First-principles data

Crystal; Symmetry; System; Theory; Remark; Result
carbon dioxide; Pbcn; at 1.5 GPa; HSE06+D3; -; calculated E_g (direct) 8.441 eV
Na2PtS2; Immm; -; HSE06; -; "calculated E_g (direct) 2.693 eV; hole effective mass (harmonic mean over directions) 1.042 m_0"
NaLaIn2I6; R3; -; HSE06; -; "calculated E_g (direct) 3.523 eV; hole effective mass (harmonic mean over directions) 1.191 m_0"
γ-lead tetragermanate; -; -; OFR2; -; calculated E_g (direct) 3.950 eV
YGeNO2; I212121; -; DSH; -; calculated E_g (direct) 2.983 eV
Ba3VN3; Cmcm; -; PBEsol; doubtful: the gap is so narrow that the bands may be crossed or inverted; calculated E_g (direct) 0.122 eV
Te2O2SeS; Pm; -1% biaxial strain in the (001) plane; CAM-B3LYP; -; "calculated E_g (direct) 5.175 eV; median energy of optical transitions 7.809 eV"
YLu2TaO7; Cmcm; +0.75% biaxial strain in the (001) plane; PBEsol; -; calculated E_g (direct) 3.160 eV
BeCdZnSe3; Imm2; -; r2SCAN; -; calculated E_g (direct) 1.933 eV
CaTi2O4-type magnesium aluminate; -; +3.6% biaxial strain in the (001) plane; HSE06; -; calculated E_g (direct) 6.411 eV
Si2C3; C2/m; -1% uniaxial strain along [100]; HSE06; -; calculated E_g (direct) 2.510 eV
LiLuCl4; I41/a; -; DD-r2SCANH; -; "calculated E_g (direct) 7.620 eV; median energy of optical transitions 12.21 eV"